Calculated properties

Ru-Fe-Al compound Ru2FeAl (R-3m), Ru-site Mn, 1/16 substitution | MS-B86bl | near-Fermi-level density of states (DOS, window half-width ≈ 0.4 eV) 0.619 states/eV per atom | near-E_F spin polarization -6.01 % | net spin magnetic moment per cell 1.459 μ_B | largest atomic spin magnetic moment 2.958 μ_B
Mg4Pt2Ag (R-3m), neutral H interstitial, 28-atom cell | r2SCAN | near-Fermi-level density of states (DOS, window half-width ≈ 0.4 eV) 0.314 states/eV per atom
Rh-Co compound Rh3Co5 (I-4m2) | PBEsol | near-Fermi-level density of states (DOS, window half-width ≈ 0.4 eV) 1.484 states/eV per atom | near-E_F spin polarization -20.03 % | largest atomic spin magnetic moment 1.618 μ_B
calcium rhodium germanide CaRhGe3 (I4mm), Ca-site Mg, 1/5 substitution | r2SCAN | near-Fermi-level density of states (DOS, window half-width ≈ 0.4 eV) 0.359 states/eV per atom
Rh-Co-Al compound Rh2CoAl4 (P4/mmm), neutral Co-on-Rh antisite (site 2 of 2), 28-site supercell | optB86b-vdW | near-Fermi-level density of states (DOS, window half-width ≈ 0.4 eV) 0.480 states/eV per atom
calcium germanide CaGe2 (P-3m1), neutral Ca vacancy (8-fold site), 36-site supercell | HSE06 | near-Fermi-level density of states (DOS, window half-width ≈ 0.4 eV) 0.117 states/eV per atom
purple plague (Al2Au) (Fm-3m), Al-site Ni, 1/16 substitution | PBEsol | near-Fermi-level density of states (DOS, window half-width ≈ 0.4 eV) 0.379 states/eV per atom
Sc6IrAg5 (C2/m), neutral Sc-on-Ag antisite (site 2 of 3), 36-atom cell | HISS | near-Fermi-level density of states (DOS, window half-width ≈ 0.4 eV) 0.537 states/eV per atom
MnTe2 (Cmcm) | r2SCAN+rVV10 | near-Fermi-level density of states (DOS, window half-width ≈ 0.4 eV) 0.244 states/eV per atom | largest atomic spin magnetic moment 3.804 μ_B; vs observed: MnTe2 (pyrite, Pa-3): ordered moment = 5 μB (for Mn)
Mn6FeCo (P4/mmm), Ru substituting for Co, 1 in 4 | r2SCAN (remark: doubtful) | near-Fermi-level density of states (DOS, window half-width ≈ 0.4 eV) 1.168 states/eV per atom | near-E_F spin polarization 5.59 % | net spin magnetic moment per cell 85.1 μ_B | largest atomic spin magnetic moment 2.891 μ_B
Co-Ni-Al compound CoNi3Al4 (C2/m), Co-site Pt, 1/4 substitution | PBEsol | near-Fermi-level density of states (DOS, window half-width ≈ 0.4 eV) 0.483 states/eV per atom | near-E_F spin polarization -2.79 % | net spin magnetic moment per cell 1.552 μ_B | largest atomic spin magnetic moment 0.471 μ_B
hexagonal MgB2, Mg-site Ta, 1/18 substitution | PBEsol | near-Fermi-level density of states (DOS, window half-width ≈ 0.4 eV) 0.216 states/eV per atom
Mg-In compound Mg9In4 (I4/m), Mg-site Au (site 3 of 3), 1/27 substitution | mBEEF | near-Fermi-level density of states (DOS, window half-width ≈ 0.4 eV) 0.371 states/eV per atom
Nb-Pt-Au compound Nb2Pt9Au (P4/mmm) | HSE06 | near-Fermi-level density of states (DOS, window half-width ≈ 0.4 eV) 0.353 states/eV per atom
Zr-Sn compound Zr5Sn4 (P63/mcm) | TM | near-Fermi-level density of states (DOS, window half-width ≈ 0.4 eV) 0.598 states/eV per atom
hafnium zirconium oxide HfZr2O (Pnna), neutral Zr interstitial, 32-site supercell | r2SCAN+D3(BJ) | near-Fermi-level density of states (DOS, window half-width ≈ 0.4 eV) 0.552 states/eV per atom
barium zinc indium germanide Ba2Zn4InGe3 (P-4m2), neutral N in an interstitial position, 30-site supercell | PBEsol | near-Fermi-level density of states (DOS, window half-width ≈ 0.4 eV) 0.306 states/eV per atom
Zr3GeSi (C2/m) | TM | near-Fermi-level density of states (DOS, window half-width ≈ 0.4 eV) 0.718 states/eV per atom
tantalum tungsten silicide Ta2WSi2 (P4/mbm), neutral Ta-on-W antisite, 30-site supercell | PBEsol | near-Fermi-level density of states (DOS, window half-width ≈ 0.4 eV) 0.545 states/eV per atom
Ag-Al compound Ag3Al4 (R3), neutral Al interstitial, 28-site supercell | r2SCAN | near-Fermi-level density of states (DOS, window half-width ≈ 0.4 eV) 0.311 states/eV per atom
ordered GaAs0.375Sb0.625 (P1) | r2SCAN+SOC | near-Fermi-level density of states (DOS, window half-width ≈ 0.4 eV) 0.029 states/eV per atom
Ru-Cu-Rh-Pt compound Ru20CuRh11Pt8 (P3m1) | SG4 | near-Fermi-level density of states (DOS, window half-width ≈ 0.4 eV) 1.160 states/eV per atom
NiAs-type AlAs, Al-site Ni, 1/18 substitution | r2SCAN | near-Fermi-level density of states (DOS, window half-width ≈ 0.4 eV) 0.220 states/eV per atom
manganese rhodium silicide MnRhSi (Pnma), Rh-site Ir, 1/8 substitution | r2SCAN | near-Fermi-level density of states (DOS, window half-width ≈ 0.4 eV) 0.316 states/eV per atom | near-E_F spin polarization -16.23 % | net spin magnetic moment per cell 30.83 μ_B | largest atomic spin magnetic moment 3.860 μ_B